We ran LDA on the (010) surface plane of Cu$_{3}$In$_{2}$O$_{6}$Sc (C2/m) (t$_{film}$ = 4.9 Å) and found that its computed band gap is 0.68 eV. We ran PBE on a film with its surfaces parallel to the (110) planes of Li (~7 Å thick, outermost Li replaced by Ag) and found that its computed band gap is 0.00 eV.